First-principles data

At the r2SCAN shifted to the HSE06 gap level, orthorhombic Ga4Sb2O9 (space group Pbam, #55) shows an absorption threshold for vertical transitions at α = 1 μm⁻¹ of 4.60 eV, a calculated blueshift of the absorption onset from the bandgap of 0.55 eV, an absorption threshold for vertical transitions at α = 10 μm⁻¹ of 4.98 eV, an α_direct at λ = 589 nm of 0.00 per μm and an ideal PCE at 0.5 μm absorber thickness (direct transitions only) of 0.0 %.

At the DFT (r2SCAN) level, tetragonal ScHfCoZn (space group P4mm, #99) shows a magnetic moment of 0.00 μB/atom.